Task: estimate the r2SCAN result for LuFeNi [Imma].
Answer: cell volume per atom 15.2 Å^3/atom

Q: What does r2SCAN give for CsHg2Sb3 [Cmcm, No. 63]?
A: The net magnetization is 0.00 Bohr magnetons per atom.

Q: What does r²SCAN+rVV10 give for n = 3 Ruddlesden–Popper Sr4Ti3O10?
A: The volumetric mass density is 5.10 g cm⁻³, the energy relative to the most stable decomposition products is -1 meV per atom and the E_coh per atom is 6.49 eV per atom.

Q: What does HSE06 give for KLu(SO4)2 [P-3m1]?
A: The calculated energy gap is 7.33 eV.

Q: What does r²SCAN+rVV10 give for Cs2TlCl6 [Fm-3m]?
A: The calculated energy gap is 0.00 eV.

Q: What does r2SCAN give for Sr2Cu9Ga8 [R-3m, No. 166]?
A: The cell volume per atom is 15.5 Å^3/atom.

Task: estimate the PBEsol+DMFT at 600 K, paramagnetic result for Li9Fe5O14 [C2/m, No. 12] (double counting: following, kelvin: 600).
Answer: PM-phase electronic gap within DMFT 0.0 eV, maximum persistent local moment μ_loc (one Cartesian component, paramagnetic DMFT) 4.6 Bohr magnetons and max. local √⟨m_z²⟩ (DMFT) 4.66 Bohr magnetons

Q: What does PBE give for YOs2Si2 [I4/mmm, No. 139]?
A: The E_f is -0.71 eV per atom.

Q: What does r²SCAN+rVV10 give for MnRhPt2 [P4/mmm, No. 123]?
A: The E_f is -0.44 eV per atom.

Q: What does r2SCAN give for Zr6Co2Cu [I4/mcm, No. 140] (nonmagnetic calculation)?
A: The bulk modulus B0 is 120 GPa.

Q: What does PBE give for CuAlF6 [R32, No. 155]?
A: The cell volume per atom is 11.0 Å^3/atom.

Q: What does PBE give for Zn7N4I2 [F-43m]?
A: The volumetric mass density is 5.36 g cm⁻³, the energy relative to the most stable decomposition products is 169 meV per atom and the E_coh per atom is 2.40 eV per atom.

Task: estimate the r2SCAN result for gamma-ZrNiH3.
Answer: cell volume per atom 7.9 Å^3/atom

Task: estimate the PET-OMat, quasi-harmonic to first order, on a structure that the potential relaxed and DFT didn't result for ScFeGe [P-62m, No. 189].
Answer: thermal expansion coefficient along the c axis at 300 K from a machine-learned potential 10.4 ppm/K

Task: estimate the r2SCAN result for PuNbC2 [I41/amd, No. 141].
Answer: cell volume per atom 13.3 Å^3/atom

Q: What does r²SCAN+U give for Li3Ni2In3O8 [C2, No. 5]?
A: The calculated energy gap is 2.41 eV.